First-principles data

Task: estimate the DFT-PBE result for monoclinic ordered In$_{0.5}$Ga$_{0.5}$Al$_2$BP$_4$ (Pm).
Answer: mean distance from Ga to its 4 nearest neighbours 2.336 Å and mean distance from In to its 4 nearest neighbours 2.532 Å

Task: estimate the DFT-PBE result for orthorhombic ordered Al$_{0.75}$Ga$_{0.25}$Sb$_{0.5}$As$_{0.5}$ (Fmm2).
Answer: mean distance from Ga to its 4 nearest neighbours 2.598 Å

Q: What does DFT-PBE give for InGa3O6 (Cm)?
A: The mean distance from Ga to its 4 nearest neighbours is 1.923 Å.

Task: estimate the DFT-PBE result for monoclinic ordered In$_{0.75}$Al$_{0.125}$Ga$_{0.125}$N (Pm).
Answer: mean distance from Ga to its 4 nearest neighbours 2.017 Å and mean distance from Al to its 4 nearest neighbours 1.959 Å

Task: estimate the DFT-r2SCAN result for monoclinic Ga$_5$InAsSb$_5$ (Cm).
Answer: mean distance from Ga to its 4 nearest neighbours 2.630 Å and mean distance from In to its 4 nearest neighbours 2.788 Å

Task: estimate the DFT-PBEsol result for monoclinic Ga$_2$In$_4$PAs$_5$ (Cm).
Answer: mean distance from Ga to its 4 nearest neighbours 2.471 Å

Q: What does DFT-PBEsol give for GaAlO3 (Cm)?
A: The mean distance from Ga to its 4 nearest neighbours is 1.899 Å.

Task: estimate the DFT-PBE result for Al3GaPAs2Sb (Cm).
Answer: mean distance from Ga to its 4 nearest neighbours 2.522 Å and mean distance from Al to its 4 nearest neighbours 2.511 Å